K2ZnHfSeS3 in Cm by r2SCAN meta-GGA => net magnetization 0.00 μB per atom
KSr2Ni2Ir4Si4As2 in I4/mmm by r2SCAN meta-GGA => mean specific surface energy of the Wulff polyhedron 0.69 J/m^2, percentage of total facet area from the dominant form in the equilibrium morphology 60 %, flatness of the Wulff polyhedron 3.33, elongation of the equilibrium crystal habit 1, Wadell sphericity of the Wulff polyhedron 0.72, E_form (5 nm NP) -0.552 eV atom⁻¹
KLiTlMgSbSe4 in R3m by HSE06 hybrid DFT => calculated smallest direct band-gap energy Eg,dir 1.08 eV
LiBi3O3SIF(016) in P21/m by r2SCAN+rVV10 => surface energy 0.58 J/m^2
MgZr2TiN4 in R-3m by MS2 => net magnetization 0.00 μB per atom
LiZnTlGeP4 in I-4, face: (0 0 1) by a learned potential, on slabs that it relaxed and DFT didn't => mean surface energy γ of the equilibrium morphology (slabs relaxed by ML force field, not by DFT) 0.58 J/m^2, relative area of the predominant {hkl} family on the equilibrium crystal shape (ECS), from MLIP-optimized slabs without DFT reoptimization 27 %, flatness of the Wulff polyhedron based on surface slabs relaxed only with a machine-learned force field 1.64, elongation of the equilibrium crystal shape from slabs relaxed with a machine-learned potential rather than DFT 1, Wulff shape sphericity (MLIP-relaxed slabs, no DFT relaxation) 0.93, area fraction of {001} facets in the Wulff shape (MLIP-relaxed slabs, no DFT relaxation) 27 %
Sr-åkermanite (distrontium magnesium disilicate) in P-421m, (101) surface by r2SCAN meta-GGA => surface energy 1.07 J/m^2
PtCu3Be4 in Im-3m by r2SCAN meta-GGA => volume 10.1 Å³ per atom
BeGaAlGeN4 in Pc, (230) surface by r2SCAN meta-GGA => surface energy 2.10 J/m^2
Rh9As8(110) in Fm-3m by r2SCAN+rVV10 => surface energy 1.12 J/m^2
Ba2In2O5 (barium indium oxide) in Pbam by r2SCAN+U => modulus of elasticity in shear 39 GPa, modulus of elasticity 103 GPa
Mg8WO4(SO4)7 in Cm by r2SCAN0 => calculated electronic band gap 3.19 eV
CaSe2O5 (calcium pyroselenite) in C2/c by r2SCAN meta-GGA => heat of formation -1.56 eV atom⁻¹
LiMgAl2SbTe3 in Cm by r2SCAN+rVV10 => bulk modulus K 39 GPa
Ba8O(O2)7 in I4mm by HSEsol => volume 16.5 Å³ per atom
PrNiSb(210) in F-43m, non-spin-polarized by r2SCAN+rVV10 => surface energy 1.40 J/m^2
LaIrSi3(100) in I4mm by r2SCAN meta-GGA => WF 4.02 eV
YHf2Re6(100) in I41/amd by r2SCAN meta-GGA => surface energy 2.72 J/m^2
NaAgTa2O6 in C2/m by r2SCAN meta-GGA => bulk modulus K 85 GPa
Fe2TaN3 in Cmc21 by r2SCAN meta-GGA => net magnetization 0.00 μB per atom
Ti2Os3Al in P-3m1 by r2SCAN meta-GGA => mass per unit volume 13.47 g/cm3, ΔE vs. competing phases -2 meV atom⁻¹, cohesion energy 6.94 eV atom⁻¹, density of states at the Fermi level 0.65 per eV per atom
Ti2TaSn2C2 in P-3m1 by r2SCAN meta-GGA => bulk modulus K 134 GPa
Cu3Ni16O19 in R3 by r2SCAN+U => mass per unit volume 6.81 g/cm3, ΔE vs. competing phases 29 meV atom⁻¹
InAl4N5 in I-4 by r2SCAN meta-GGA => bulk modulus K 196 GPa
Sr5GaO2(021) in Cmmm by r2SCAN meta-GGA => surface energy 0.50 J/m^2
Sb4PoTe2 in R-3m by r2SCAN+D4 => volume 32.5 Å³ per atom
V5W4S in Cmcm by r2SCAN meta-GGA => elongation of the equilibrium crystal habit 1, flatness of the Wulff polyhedron 1.27, percentage of total facet area from the dominant form in the equilibrium morphology 27 %, mean specific surface energy of the Wulff polyhedron 2.70 J/m^2, E_form (5 nm NP) 0.048 eV atom⁻¹, Wadell sphericity of the Wulff polyhedron 0.93
TiCu2As2 in P-3m1 by r2SCAN+rVV10 => net magnetization 0.00 μB per atom
Sm2Mg2NiCuBi4(01-13) in P3m1 by r2SCAN+rVV10 => surface energy 0.77 J/m^2
SrTh2SiBi2 in P-3m1 by r2SCAN+rVV10 => net magnetization 0.00 μB per atom
Os2HfSi in Fm-3m by r2SCAN meta-GGA => bulk modulus K 273 GPa
CsSbS6 in Pmn21 by r2SCAN+rVV10 => mass per unit volume 3.08 g/cm3, ΔE vs. competing phases 77 meV atom⁻¹, cohesion energy 3.14 eV atom⁻¹